HSE06 ΔSCF on r2SCAN+rVV10 geometries run on fluorinated (111) face of bixbyite-structured Y2O3 carrying 9.3 fluorine atoms per square nanometer, surface Y atom (bonded to 3 O and 3 F; 1.0 Å below the surface's top heavy atom; one of 2 alike) (remark: its lab check passed, but had no case like this; one of several forms of this termination; its calibration, in a metal, may not carry over; less sure for a transition metal in a compound) finished: Y 3d5/2 core-electron binding energy (CEBE) relative to vacuum after calibration to a single measured line = 162.52 eV